Simulation summary

According to rev-vdW-DF2, HfCp(NH)Cl adsorbed on Hf/N-terminated HfN(100) has a Hf–Cl bond length in the adsorbate of 2.52 Å and a Hf–N bond length in the adsorbate of 2.01 Å.